Computed values

Zr<sub>2</sub>Hf<sub>3</sub>O<sub>10</sub> (space group #166), under 8 GPa
functional: SevenNet-0 (machine-learned potential)
volume: 11 Å³/atom

AuAgCl<sub>2</sub> (space group #166)
functional: PET-MAD-S 1.6 (machine-learned potential)
volume: 21 Å³/atom

AlIn<sub>3</sub>Cu<sub>4</sub>O<sub>8</sub> (space group #12), ε<sub>biax</sub> = +1.5% in the (001) plane
functional: DFT (PBEsol)
volume: 13 Å³/atom

Cd3Hg3S4Se2 (space group Cm), -1.6% uniaxial strain along [100]
functional: DFT (PBEsol)
volume: 26 Å³/atom